Calculated properties

With r²SCAN+rVV10 with HSE06 band edges, we obtain for a cubic HfO2(110)/cubic AlAs(110) stack a valence-band edge of the film above that of the substrate of -3.28 eV and a conduction-band edge of the film above that of the substrate of 0.168 eV.
With r²SCAN+rVV10, we obtain for hexagonal MoS2(0001) with a fcc Al(111) overlayer a shortest interatomic distance across the interface of 2.80 Å and a dipole potential step across the interface of -0.671 eV.
Calculations on the interface between Mo(110) and La-ended La2SiO5(010) (X1 oxyorthosilicate type) with r²SCAN+rVV10 (remark: this method failed a lab check: a work of adhesion's change between two substrates) yield a work of separation W_sep of 1.35 J/m², an adhesion work (no more than twice the surface energy of the metal) of 1.35 J/m² and a contact angle θ of 127 degrees.
Calculations on monoclinic In2Ge2O7 with DFT (r2SCAN) yield a shear elastic modulus of 54 GPa and a Young's modulus E of 144 GPa.
Calculations on a tetragonal AgAlS2(101)/orthorhombic BaTiO3(010) stack with r²SCAN+rVV10 with HSE06 band edges yield a valence-band edge of the film above that of the substrate of 2.55 eV and a conduction-band edge of the film above that of the substrate of 2.23 eV.
With r²SCAN+rVV10, we obtain for trigonal CaMg2N2(0001) with a rutile IrO2(100) overlayer a shortest interatomic distance across the interface of 1.87 Å and a dipole potential step across the interface of 4.14 eV.
Calculations on In0.9375Ga0.0625As/In0.75Al0.25As0.5P0.5 on InAs(001) with HSE06 + spin-orbit coupling yield a conduction-band edge of the second layer above that of the first layer of 0.546 eV, a valence-band edge of the first layer above that of the second layer of 0.174 eV, a calculated bandgap of the first layer of 0.277 eV and a calculated bandgap of the second layer of 0.997 eV.
With r²SCAN+rVV10 with HSE06 band edges, we obtain for a cubic SrF2(110)/tetragonal Ga2AsP(100) [zincblende (110)] stack a valence-band edge of the film above that of the substrate of -6.09 eV and a conduction-band edge of the film above that of the substrate of 1.22 eV.
Calculations on cubic Li2Se(111) with a hexagonal NbN(10-11) overlayer, fit 4 with r²SCAN+rVV10 yield a shortest interatomic distance across the interface of 2.04 Å and a dipole potential step across the interface of 2.13 eV.
Calculations on an orthorhombic YSi(010) contact to cubic NaCl(110), fit 3 with r²SCAN+rVV10 with HSE06 band edges (remark: this method failed a lab check: a barrier's change between two metals on one substrate) yield an Ec − EF at the interface of 1.21 eV and an EF − Ev at the interface of 5.48 eV.
With DFT (r2SCAN), we obtain for Zr on a CdS(0001) substrate an interface energy per unit area of -1.98 J/m².
Calculations on the PtSTe/PtTe2 vdW heterojunction with r²SCAN+rVV10 with HSE06 band edges yield a conduction-band edge of the top layer above that of the bottom layer of 0.0767 eV.
Calculations on scheelite CaWO4(001) with a fcc Al(100) overlayer, fit 2 with r²SCAN+rVV10 yield a shortest interatomic distance across the interface of 1.84 Å and a dipole potential step across the interface of 0.952 eV.
With r²SCAN+rVV10, we obtain for orthorhombic Bi2S3(100) with a cubic CdF2(110) overlayer a work of separation W_sep of 0.600 J/m², a shortest interatomic distance across the interface of 2.47 Å and a dipole potential step across the interface of -0.571 eV.
With r²SCAN+rVV10, we obtain for Fm-3m NbC(100) on F-43m BP(100) a shortest interatomic distance across the interface of 1.54 Å and a dipole potential step across the interface of -1.05 eV.
With HSE06 + spin-orbit coupling, we obtain for the InAs1−xPx (x = 0.625)/Si0.125Ge0.75Sn0.125 interface on In0.375Ga0.625As(110) a valence-band edge of the first layer above that of the second layer of -0.669 eV, a calculated bandgap of the first layer of 0.987 eV and a calculated bandgap of the second layer of 0.366 eV.